Y2IrPd3Ge4 (P4mm)
functional: DFT (r2SCAN)
electrons per atom (filled shells, Ge 4s): 1.4
band centre from the Fermi level (filled shells, Ge 4s): -9.34 eV
electrons per atom (filled shells, Ge 4p): 2.9
band centre from the Fermi level (filled shells, Ge 4p): -3.65 eV

Y2IrIn (P4/mmm)
functional: DFT (r2SCAN)
electrons per atom (filled shells, Y 4d): 2.1
band centre from the Fermi level (filled shells, Y 4d): -2.64 eV
electrons per atom (filled shells, Ir 5d): 8.0
band centre from the Fermi level (filled shells, Ir 5d): -2.76 eV
electrons per atom (filled shells, In 5s): 1.2
band centre from the Fermi level (filled shells, In 5s): -5.74 eV

Ag7Au4Sb (C2/m)
functional: DFT (r2SCAN)
electrons per atom (filled shells, Sb 5p): 3.7
band centre from the Fermi level (filled shells, Sb 5p): -3.82 eV

TlTbS2 (R-3m)
functional: r2SCAN+rVV10
electrons per atom (filled shells, Tl 6s): 1.9
band centre from the valence band top (filled shells, Tl 6s): -4.59 eV
electrons per atom (filled shells, Tl 6p): 0.9
electrons per atom (filled shells, Tb 5d): 1.8
electrons per atom (filled shells, S 3p): 4.7
band centre from the valence band top (filled shells, S 3p): -2.60 eV

Ba3Sr2Al5Sn (P-6m2)
functional: DFT (r2SCAN)
electrons per atom (filled shells, Ba 5p): 5.9
band centre from the Fermi level (filled shells, Ba 5p): -13.61 eV
electrons per atom (filled shells, Al 3p): 2.6
band centre from the Fermi level (filled shells, Al 3p): -2.12 eV
electrons per atom (filled shells, Sn 5s): 1.7
band centre from the Fermi level (filled shells, Sn 5s): -6.31 eV

Cu2Sb (C2/m)
functional: r2SCAN+rVV10
electrons per atom (filled shells, Cu 3d): 9.8
band centre from the Fermi level (filled shells, Cu 3d): -3.27 eV
electrons per atom (filled shells, Sb 5s): 1.8
band centre from the Fermi level (filled shells, Sb 5s): -9.41 eV
electrons per atom (filled shells, Sb 5p): 3.7
band centre from the Fermi level (filled shells, Sb 5p): -3.70 eV

AgBiCuF6 (C2/c)
functional: r2SCAN+U
electrons per atom (filled shells, Cu 3d): 9.1
band centre from the valence band top (filled shells, Cu 3d): -3.99 eV
electrons per atom (filled shells, F 2p): 5.7
band centre from the valence band top (filled shells, F 2p): -4.17 eV

Ag2CdSnSe4 (Pm)
functional: r2SCAN+rVV10
electrons per atom (filled shells, Ag 4d): 9.8
band centre from the Fermi level (filled shells, Ag 4d): -3.50 eV
electrons per atom (filled shells, Cd 4d): 10
band centre from the Fermi level (filled shells, Cd 4d): -8.28 eV
electrons per atom (filled shells, Sn 5s): 1.3
band centre from the Fermi level (filled shells, Sn 5s): -8.62 eV